formula, system, functional, remark, result
amorphous Si2N2O, Ru on Si's site, HSE, this method missed its lab check in oxides; a learned potential made the glass, site-to-site standard deviation of the vertical transition level (+2 → +1) relative to the valence band maximum 0.10 eV; site-to-site standard deviation of the vertical transition level (+1 → 0) relative to the valence band maximum 0.50 eV; site-to-site standard deviation of the vertical transition level (0 → +1) relative to the valence band maximum 0.13 eV; site-to-site standard deviation of the vertical transition level (0 → -1) relative to the valence band maximum 0.64 eV; site-to-site standard deviation of the vertical transition level (-1 → 0) relative to the valence band maximum 0.46 eV; site-to-site standard deviation of the vertical transition level (-1 → -2) relative to the valence band maximum 0.43 eV
a-Al–O (40 at.% Al and 60 at.% O), substitutional In on the Al site, HSE, this method missed its lab check; a learned potential made the glass, site-to-site standard deviation of the vertical transition level (-1 → 0) relative to the valence band maximum 0.56 eV; site-to-site standard deviation of the vertical transition level (-2 → -1) relative to the valence band maximum 0.67 eV
a-Al–N (50 at.% Al and 50 at.% N), substitutional Ti on the Al site, HSE, this method missed its lab check in oxides; a learned potential made the glass; only 2 of 6 sites gave a value, site-to-site standard deviation of the vertical transition level (-1 → 0) relative to the valence band maximum 0.37 eV
a-Ta–O (28.6 at.% Ta and 71.4 at.% O), C interstitial, HSE, this method missed its lab check; a learned potential made the glass; often inside a band, site-to-site standard deviation of the vertical transition level (+2 → +3) relative to the valence band maximum 0.24 eV